According to r²SCAN, LuCuAl [P-62m] has a shortest Cu–Al bond length of 2.56 Å and a shortest Lu–Cu bond length of 2.85 Å. At the r2SCAN+rVV10 level, YInS<sub>3</sub> [Ama2] shows a shortest In–S bond length of 2.41 Å and a shortest Y–S bond length of 2.69 Å. According to r2SCAN+rVV10, Ba2MgPuS5 [Cmc21] has a shortest Mg–S bond length of 2.37 Å, a shortest Pu–S bond length of 2.62 Å and a shortest Ba–S bond length of 3.07 Å. According to r²SCAN, Hf4RuZn3 [P4/mmm] has a shortest Hf–Ru bond length of 2.80 Å and a shortest Hf–Zn bond length of 2.83 Å. According to r2SCAN+rVV10, Na<sub>2</sub>Li<sub>3</sub>TlBr<sub>6</sub> [C2/m] has a shortest Li–Br bond length of 2.65 Å, a shortest Na–Br bond length of 2.95 Å and a shortest Tl–Br bond length of 3.15 Å. According to r2SCAN+rVV10, Cs<sub>2</sub>AgBr<sub>7</sub> [I4/mmm] has a shortest Ag–Br bond length of 2.52 Å, a Br–Br nearest-neighbor distance of 2.64 Å and a shortest Cs–Br bond length of 3.85 Å. At the r²SCAN level, CeCm<sub>3</sub>N<sub>4</sub> [Cmmm] shows a shortest Ce–N bond length of 2.51 Å and a nearest-neighbour distance d(Cm–N) of 2.52 Å. According to r²SCAN, La<sub>3</sub>Mg<sub>3</sub>Pd<sub>2</sub>In [P-62m] has a shortest Mg–In bond length of 2.92 Å, a shortest Mg–Pd bond length of 2.94 Å and a shortest La–Pd bond length of 3.19 Å. According to r²SCAN, KC<sub>2</sub>O<sub>2</sub>N<sub>5</sub> [P-1] has a shortest O–N bond length of 1.22 Å, a shortest C–N bond length of 1.32 Å, a N–N nearest-neighbor distance of 1.32 Å and a shortest K–O bond length of 2.69 Å. According to r²SCAN, Sr<sub>3</sub>MgZn [Cmcm] has a shortest Sr–Mg bond length of 3.48 Å and a shortest Sr–Zn bond length of 3.48 Å. According to r2SCAN+U, MnNpF<sub>6</sub> [Fm-3m] has a shortest Mn–F bond length of 2.10 Å and a shortest Np–F bond length of 2.17 Å. According to r²SCAN, Sc2Ir5InB2 [P4/mbm] has a shortest Ir–B bond length of 2.18 Å, a shortest Sc–B bond length of 2.71 Å and a shortest Ir–In bond length of 2.72 Å.